crystal & symmetry & case & functional & remark & result \\
\hline
OH-terminated α-cristobalite SiO$_{2}$(101) bearing 4.9 single Si–OH groups per square nanometer & - & N atom (in C16H41HfN4; bonded to H, 2 C and Hf; donating an H bond to O) of reacted Hf(NEt2)4 (turned into C16H41HfN4 (with H from the slab, on O)), 0.61 nm⁻² coverage & r2SCAN ΔSCF on r2SCAN+rVV10 geometries & not checked against measurements; other products may be lower & core-level N 1s binding-energy shift (relative to N bonded to 2 C and Hf in gaseous Hf(NEt2)4) 2.20 eV; initial-state part of the N 1s shift (relative to N bonded to 2 C and Hf in gaseous Hf(NEt2)4) 2.23 eV; final-state (screening) part of the N 1s shift (relative to N bonded to 2 C and Hf in gaseous Hf(NEt2)4) -0.03 eV \\
pristine (0001) facet of α-phase Al$_{2}$O$_{3}$ & - & N atom (bonded to 2 C and Si) of intact adsorbed SiH(NMe2)3, 0.73 nm⁻² coverage & HSE06 ΔSCF on r2SCAN+rVV10 geometries & not checked against measurements & core-level N 1s binding-energy shift (relative to N bonded to 2 C and Si in gaseous SiH(NMe2)3) 1.04 eV \\
bare Si(100), with buckled dimers (p(2×2)) & - & N atom (bonded to 2 H and C, and to Si of the surface) of intact adsorbed MeNH2, coverage 0.85 per nm² & PBEsol ΔSCF on r2SCAN+rVV10 geometries & not checked against measurements & core-level N 1s binding-energy shift (relative to N bonded to 2 H and C in gaseous MeNH2) 1.34 eV \\
alpha-gallium nitride & - & phosphorus–nitrogen defect pair ($\mathrm{P_{N}}$–$\mathrm{N_{i}}$), charge +1, atom: N with 1 P at 1.74 Å and 3 Ga at 1.97 to 2.05 Å, 1.7 Å from the defect & r2SCAN ΔSCF & such values missed their lab check & core-level N 1s binding-energy shift (relative to the perfect crystal) 0.96 eV; initial-state part of the N 1s shift (relative to the perfect crystal) 1.05 eV; final-state (screening) part of the N 1s shift (relative to the perfect crystal) -0.09 eV \\
Ir(111)-(2×2)-O (θ = 1/4, fcc sites) & - & N atom (bonded to 2 H and C, and to Ir of the surface) of intact adsorbed aniline, 0.98 nm⁻² coverage & PBEsol ΔSCF on r2SCAN+rVV10 geometries & not checked against measurements; a bond of the surface opens & core-level N 1s binding-energy shift (relative to N bonded to 2 H and C in gaseous aniline, after adding the adsorbate-free surface's work function) 0.79 eV \\
bare m-HfO$_{2}$($\bar{1}$11) surface & - & N atom (bonded to 2 H and N, and to Hf of the surface) of intact adsorbed N2H4, 0.76 nm⁻² coverage & PBEsol ΔSCF on r2SCAN+rVV10 geometries & not checked against measurements & core-level N 1s binding-energy shift (relative to N bonded to 2 H and N in gaseous N2H4) 1.03 eV \\
orthorhombic disilicon dinitride oxide & Cmc2$_{1}$, orthorhombic & antimony atom occupying a silicon lattice site (SbSi), charge -1, atom: N with 2 Si at 1.68 to 1.70 Å and 1 Sb at 2.07 Å, 2.1 Å from the defect & r2SCAN ΔSCF & such values missed their lab check & core-level N 1s binding-energy shift (relative to the perfect crystal) -1.40 eV; initial-state part of the N 1s shift (relative to the perfect crystal) -0.92 eV; final-state (screening) part of the N 1s shift (relative to the perfect crystal) -0.48 eV \\
clean (100)-oriented TiN surface & - & N atom (in C2H6N; bonded to 2 C, and to Ti of the surface) of the adsorbed product of the step SiMe3(NMe2) → SiMe3* + NMe2*, 0.86 nm⁻² coverage & RPBE ΔSCF on r2SCAN+rVV10 geometries & not checked against measurements; the product may have lower forms; the hole is probably overscreened in this small cell & core-level N 1s binding-energy shift (relative to N bonded to 2 C and Si in gaseous SiMe3(NMe2), after adding the adsorbate-free surface's work function) -3.13 eV \\
wurtzite aluminum nitride & P6$_{3}$mc, hexagonal & boron–vacancy defect pair (BAl–VAl), charge -3, atom: N with 1 B at 1.50 Å and 2 Al at 1.84 to 1.85 Å, 1.5 Å from the defect & HSE06 ΔSCF on r2SCAN geometries & such values missed their lab check & core-level N 1s binding-energy shift (relative to the perfect crystal) -2.54 eV \\
clean Mo(110) & - & N atom (bonded to 2 H and C, and to Mo of the surface) of intact adsorbed BuNH2, 0.89 nm⁻² coverage & r2SCAN ΔSCF on r2SCAN+rVV10 geometries & not checked against measurements & core-level N 1s binding-energy shift (relative to N bonded to 2 H and C in gaseous BuNH2, after adding the adsorbate-free surface's work function) -0.13 eV; initial-state part of the N 1s shift (relative to N bonded to 2 H and C in gaseous BuNH2, after adding the adsorbate-free surface's work function) 2.87 eV; final-state (screening) part of the N 1s shift (relative to N bonded to 2 H and C in gaseous BuNH2, after adding the adsorbate-free surface's work function) -3.00 eV \\
(2×2)-O_hcp/Ru(0001) at θ_O = 0.25 & - & N atom (bonded to 2 C and Hf; one of 2 alike) of intact adsorbed Hf(NMe2)4, 0.99 nm⁻² coverage & RPBE ΔSCF on r2SCAN+rVV10 geometries & not checked against measurements & core-level N 1s binding-energy shift (relative to N bonded to 2 C and Hf in gaseous Hf(NMe2)4, after adding the adsorbate-free surface's work function) -0.25 eV \\
NH$_{2}$/NH-terminated β-Si$_{3}$N$_{4}$(0001) with 6.0 NH$_{2}$ nm⁻² and 6.0 NH nm⁻² & - & N atom (in Cl2H3HfN2; bonded to H, N and Hf) of the adsorbed product of the step N-HfCl3* + N2H4 → N-HfCl2(NHNH2)* + HCl (earlier: HfCl4 binds at N-H and loses Cl as HCl), 0.67 nm⁻² coverage & HSE06 ΔSCF on r2SCAN+rVV10 geometries & not checked against measurements; the product may have lower forms & core-level N 1s binding-energy shift (relative to N bonded to 2 H and N in gaseous N2H4) -3.76 eV \\
bare W(110) & - & N atom (in C8H23N4Zr; bonded to 2 C and Zr) of reacted Zr(NMe2)4 (split into C8H23N4Zr (on W) and H (on W)), coverage 0.88 per nm² & PBEsol ΔSCF on r2SCAN+rVV10 geometries & not checked against measurements; other products may be lower; the hole is probably overscreened in this small cell; a charge-transfer final state, so the main line may lie higher & core-level N 1s binding-energy shift (relative to N bonded to 2 C and Zr in gaseous Zr(NMe2)4, after adding the adsorbate-free surface's work function) 0.33 eV \\
cubic boron nitride & F$\bar{4}$3m, cubic & vacancy–hydrogen defect pair ($\mathrm{V_{N}}$–$\mathrm{H_{i}}$), charge 0, atom: N with 4 B at 1.52 to 1.56 Å, 2.1 Å from the defect & HSE06 ΔSCF on r2SCAN geometries & such values missed their lab check & core-level N 1s binding-energy shift (relative to the perfect crystal) -0.27 eV \\
bare cubic TaN(100), distorted & - & N atom (in C6H15NSi; bonded to 2 C and Si, and to Ta of the surface) of reacted SiH3(NiPr2) (split into C6H16NSi (on N and Ta) and H (on Ta)), coverage 0.65 per nm² & RPBE ΔSCF on r2SCAN+rVV10 geometries & not checked against measurements; the thin slab distorts; the surface is metastable, as it has a lower form; the slab is probably too thin, so it may be 0.4 eV off; other products may be lower & core-level N 1s binding-energy shift (relative to N bonded to 2 C and Si in gaseous SiH3(NiPr2), after adding the adsorbate-free surface's work function) -1.31 eV \\
clean (110)-oriented RuAl surface & - & N atom (bonded to N, and to Ru of the surface) of intact adsorbed N2, 1.00 nm⁻² coverage & PBEsol ΔSCF on r2SCAN+rVV10 geometries & not checked against measurements & core-level N 1s binding-energy shift (relative to N bonded to N in gaseous N2, after adding the adsorbate-free surface's work function) -4.79 eV \\
bare Rh(111) & - & N atom (bonded to 2 C and Zr) of intact adsorbed Zr(NMe2)4, coverage 1.01 per nm² & RPBE ΔSCF on r2SCAN+rVV10 geometries & not checked against measurements; the hole is probably overscreened in this small cell; a charge-transfer final state, so the main line may lie higher & core-level N 1s binding-energy shift (relative to N bonded to 2 C and Zr in gaseous Zr(NMe2)4, after adding the adsorbate-free surface's work function) -0.01 eV \\
adsorbate-free (111) surface of CoSi$_{2}$ with Si/Co/Si as its top three atomic layers & - & N atom (in C2H8NSi; bonded to 2 C and Si, and to Si of the surface) of reacted SiH3(NMe2) (split into C2H8NSi (on Co and Si) and H (on Co and Si)), 0.91 nm⁻² coverage & r2SCAN ΔSCF on r2SCAN+rVV10 geometries & not checked against measurements; other products may be lower & core-level N 1s binding-energy shift (relative to N bonded to 2 C and Si in gaseous SiH3(NMe2), after adding the adsorbate-free surface's work function) 0.27 eV; initial-state part of the N 1s shift (relative to N bonded to 2 C and Si in gaseous SiH3(NMe2), after adding the adsorbate-free surface's work function) 3.06 eV; final-state (screening) part of the N 1s shift (relative to N bonded to 2 C and Si in gaseous SiH3(NMe2), after adding the adsorbate-free surface's work function) -2.79 eV \\
Ge(100)-(2×1), with one H on each dimer atom & - & N atom (in C2H6N; bonded to 2 C, and to Ge of the surface) of the adsorbed product of the step Ge-H* + SiMe3(NMe2) → Ge-NMe2* + SiHMe3, coverage 0.78 per nm² & HSE06 ΔSCF on r2SCAN+rVV10 geometries & not checked against measurements; the product may have lower forms & core-level N 1s binding-energy shift (relative to N bonded to 2 C and Si in gaseous SiMe3(NMe2)) -1.33 eV \\
InGaZnO$_{4}$ (amorphous, bare surface) & - & N atom (bonded to 2 C and Si) of intact adsorbed SiH(NMe2)3, 0.86 nm⁻² coverage & r2SCAN ΔSCF on r2SCAN+rVV10 geometries & not checked against measurements; one small patch, and a learned potential made the glass; at best metastable, as a reacted form is lower; a bond of the surface opens & core-level N 1s binding-energy shift (relative to N bonded to 2 C and Si in gaseous SiH(NMe2)3) 0.40 eV; initial-state part of the N 1s shift (relative to N bonded to 2 C and Si in gaseous SiH(NMe2)3) 1.42 eV; final-state (screening) part of the N 1s shift (relative to N bonded to 2 C and Si in gaseous SiH(NMe2)3) -1.02 eV \\
hydroxyl-terminated hexagonal La$_{2}$O$_{3}$(0001) with a surface OH density of 10.0 nm⁻² & - & N atom (in C6H16HfN2; bonded to 2 C and Hf; one of 2 alike) of the adsorbed product of the step O-H* + O-Hf(NEtMe)3* → (O)2Hf(NEtMe)2* + HNEtMe (earlier: Hf(NEtMe)4 binds at O-H and loses NEtMe as HNEtMe), 0.83 nm⁻² coverage & PBEsol ΔSCF on r2SCAN+rVV10 geometries & not checked against measurements; one of several forms of this termination; the surface is metastable, as it has a lower form; the product may have lower forms; a little less sure, as it converged slowly & core-level N 1s binding-energy shift (relative to N bonded to 2 C and Hf in gaseous Hf(NEtMe)4) -1.85 eV \\
slab of Al$_{0.25}$Ga$_{0.75}$N with Si$_{3}$N$_{4}$-covered polar faces & - & N atom (bonded to 4 Ga at 1.94 to 1.96 Å; 1.3 Å into the Al0.25Ga0.75N from the interface at the metal face (0001) of Al0.25Ga0.75N) in a stack & r2SCAN ΔSCF on HSE06 geometries & atoms' shifts narrowly missed their lab check; one small model of the interface & core-level N 1s binding-energy shift (relative to the mean line inside the Al0.25Ga0.75N) 0.13 eV \\
Al$_{0.25}$Ga$_{0.75}$N grown pseudomorphically on GaN(0001) & - & N atom (bonded to 1 Al at 1.90 Å and 3 Ga at 1.96 Å; 6.1 Å into the Al0.25Ga0.75N from the interface at the Ga face (0001) of GaN) in a stack & HSE06 ΔSCF & atoms' shifts narrowly missed their lab check; one small model of the interface; the alloy is an ordered stand-in; includes this model's interface dipole & core-level N 1s binding-energy shift (relative to the mean line inside the GaN) -0.04 eV \\